Computed values

Q: What does r2SCAN+rVV10 give for BiSSn [C2/m, no. 12] (external pressure of 1.5 GPa)?
A: The lattice parameter a is 15.15 angstrom, the lattice parameter b is 3.487 angstrom, the c-axis length is 7.253 angstrom, the calculated density is 6.897 g cm⁻³, the mean nearest-neighbour distance is 2.599 angstrom and the d_min(Sn–first shell) is 2.428 angstrom.

Task: estimate the HSE06 hybrid DFT result for Al4InP4Sb [R3m, no. 160] ((0001) biaxial strain, ε = +2%).
Answer: lattice parameter a 4.104 angstrom, c-axis length 48.87 angstrom, calculated density 3.274 g cm⁻³, mean nearest-neighbour distance 2.405 angstrom, d_min(Sb–first shell) 2.585 angstrom and maximum first-shell Sb–neighbour separation r_max 2.804 angstrom